Computed values

At the r²SCAN level, SrHgSn [P63mc] shows a ratio of the second-largest to the largest principal plasma energy of 1, a flat-surface absorptance averaged over the solar spectrum of 42 %, a visible light transmission (VLT) at 10 nm film thickness of 14 %, a −ε1/ε2 at 250 nm of 0.649, a reflectivity at 250 nm of 49 % and a variation of reflectance R with polarisation at 250 nm of 33 points. According to revTPSS, Ni2TiIn [Fm-3m] has a crystallographic density Dx of 8.48 g/cm³ and a total density of states (TDOS) at EF of 0.89 per eV per atom.